First-principles data

Zr–N bond-breaking reaction of Zr(OH)3-NH2 (a cluster representing an oxidized zirconium nitride surface) with F⁻ in water, 3 additional explicit H₂O, etchant at 1 mol L⁻¹, path starting with binding of the new group at the metal center by LC-ωPBE-D3(BJ)/SMD//B3LYP-D4 (remark: this method missed its lab check; the metal has fewer neighbors than in many solids, so may react far more easily than its film; the metal may hold too few waters; ωB97M-V's barriers on metals are below measured ones) -> Gibbs energy barrier at 25 °C (largest rise from the reactants or any minimum reached first) 40.6 kJ/mol, log10 of the Eyring rate per bond in s⁻¹ (25 °C, 1 mol/L of etchant) 5.7
breaking of the Al-Sb bond in a cluster model of AlSb, Al(OH)2(H2O)-SbH2, on reaction with H3PO4 in the aqueous phase, 3 additional explicit H₂O, etchant at 1 mol L⁻¹, path starting with binding of the new group at the metal center by PBE0-D3(BJ)/SMD//B3LYP-D4 (remark: this method missed its lab check; the metal has fewer neighbors than in many solids, so may react far more easily than its film; the metal may hold too few waters; ωB97M-V's barriers on metals are below measured ones) -> Gibbs energy barrier at 25 °C (largest rise from the reactants or any minimum reached first) 39.7 kJ/mol, log10 of the Eyring rate per bond in s⁻¹ (25 °C, 1 mol/L of etchant) 5.8